TeSO$_4$ [No. 9] by DFT-r2SCAN (remark: signs depend on the cell's orientation) => electro-optic coefficient r$_{11}$ -15.3 pm/V, electro-optic coefficient r$_{53}$ -11.4 pm/V, electro-optic coefficient r$_{51}$ -10.1 pm/V, electro-optic coefficient r$_{13}$ -8.59 pm/V, electro-optic coefficient r$_{31}$ -6.49 pm/V, electro-optic coefficient r$_{21}$ -2.77 pm/V